Calculated properties

- lone Cu adatom on the Ta-alloyed W(110) surface, with Ta in 25% of top-layer sites: RPBE (remark: not checked against measurements; the added element's arrangement is assumed) hopping diffusion barrier in the easiest direction 0.404 eV
- a single Cu adatom on Cu(111) with Ti in a quarter of its top layer: RPBE (remark: not checked against measurements; the added element's arrangement is assumed) hopping diffusion barrier in the easiest direction 0.309 eV, barrier for exchange with a surface atom 0.575 eV
- individual Cu adatom on Ir(111) in the presence of 0.25 ML of coadsorbed C: r2SCAN+rVV10 (remark: not checked against measurements; the added element's arrangement is assumed) hopping diffusion barrier in the easiest direction 0.820 eV
- lone Cu adatom on the Ge-alloyed Mo(110) surface, with Ge in 25% of top-layer sites: DFT-PBEsol (remark: not checked against measurements; the added element's arrangement is assumed) hopping diffusion barrier in the easiest direction 0.479 eV, barrier for exchange with a surface atom 0.745 eV
- isolated Mo_ad on Ta(110) (biaxial tension, ε = 3%): DFT-PBEsol (remark: not checked against measurements) hopping diffusion barrier in the easiest direction 0.763 eV
- a single Rh adatom on bare GaN(10-10): rev-vdW-DF2 (remark: the same calculation in r2SCAN+rVV10 missed its lab check on barriers) hopping diffusion barrier in the easiest direction 0.246 eV, hopping diffusion barrier in the second easiest direction 1.129 eV
- isolated Cu adatom on strained Rh(111) (in-plane ε$_{xx}$ = ε$_{yy}$ = −1.5%): DFT-PBEsol (remark: not checked against measurements) hopping diffusion barrier in the easiest direction 0.117 eV
- single Co adatom on monolayer h-BN: DFT-PBEsol (remark: the same calculation in r2SCAN+rVV10 missed its lab check on barriers) hopping diffusion barrier in the easiest direction 0.264 eV
- isolated W_ad on Ru(0001) (biaxial tension, ε = 3%): DFT-PBEsol (remark: not checked against measurements) hopping diffusion barrier in the easiest direction 0.583 eV
- a single O adatom on bare α-Al2O3(0001): rev-vdW-DF2 (remark: the same calculation in r2SCAN+rVV10 missed its lab check on barriers) hopping diffusion barrier in the easiest direction 1.338 eV
- lone Ru adatom on the W-alloyed Co(0001) surface, with W in 25% of top-layer sites: RPBE (remark: not checked against measurements; a lower route may have been missed; functionals disagree on its spin; the added element's arrangement is assumed) hopping diffusion barrier in the easiest direction 0.230 eV